Crystal, Space group, Theory, Result
tetragonal Ba4 Cu2 Nd2 O9, "P4̄n2, #118", r2SCAN+U, mean Bader effective charge QB of Ba 1.51 e; mean Bader effective charge QB of Nd 2.13 e; mean Bader effective charge QB of Cu 1.03 e; mean Bader effective charge QB of O -1.37 e
Ba2RhN2, I4/mmm, r2SCAN meta-GGA, avg. Bader vol. (Ba) 26.1 Å³; avg. Bader vol. (Rh) 24.7 Å³; avg. Bader vol. (N) 17.5 Å³
AlAs3S5Cl4, P21/m, r2SCAN+rVV10, Vzz(Al) -0.49 ×10²¹ V/m²; EFG asymmetry (Al) 0.32; Al NQCC (absolute value) 1.74 MHz; max. NQR freq. (Al) 0.511 MHz
orthorhombic Mo1 Nb1 S8 W2, "Pmm2, #25", r2SCAN+rVV10, cell volume per atom 18 A^3/atom
La2FeC4, Ibam, r2SCAN meta-GGA, Vzz(La) -2.98 ×10²¹ V/m²; EFG asymmetry (La) 0.12; La NQCC (absolute value) 14.8 MHz; max. NQR freq. (La) 3.18 MHz; Vzz(Fe) -3.46 ×10²¹ V/m²; EFG asymmetry (Fe) 0.10
Co2NiZn, P4mm, r2SCAN meta-GGA, "free-carrier plasma frequency 4.53 eV; vF,rms 3.77 ×10⁵ m/s; electrical resistivity times electron MFP 10.1 ×10⁻¹⁶ Ω m²; smallest principal plasma frequency 2.94 eV; ħω_p (max) 5.14 eV; product of bulk resistivity and mean free path (ρ0λ) along the optimal axis 7.66 ×10⁻¹⁶ Ω m²"
tetragonal O1 Zn1, "I4/m, #87", r2SCAN meta-GGA, mean Bader effective charge QB of Zn 1.29 e; mean Bader effective charge QB of O -1.29 e
elpasolite Cs2NaScF6, Fm-3m, HSE06 hybrid DFT, computed energy gap 9.4 eV
orthorhombic Pt1 Pu1, "Cmcm, #63", r2SCAN meta-GGA, shear modulus 30.0 GPa; E-modulus 82.1 GPa; ν 0.37; crystal density 15.7 g/cm^3; K 101 GPa; universal anisotropy factor AU 0.43
rhombohedral As3 C1 Se4 Y8, "R3̄m, #166", r2SCAN meta-GGA, formation enthalpy -1.8 eV per atom
monoclinic C₆H₁₃Cl₂Fe₂NO₁₁, "Cc, #9", r2SCAN+U+rVV10, formation enthalpy -1.0 eV per atom
hexagonal As2 P1 Sb1 Zr4, "P6̄m2, #187", r2SCAN meta-GGA, mean Bader effective charge QB of Zr 1.61 e; mean Bader effective charge QB of Sb -1.31 e; mean Bader effective charge QB of As -1.75 e; mean Bader effective charge QB of P -1.63 e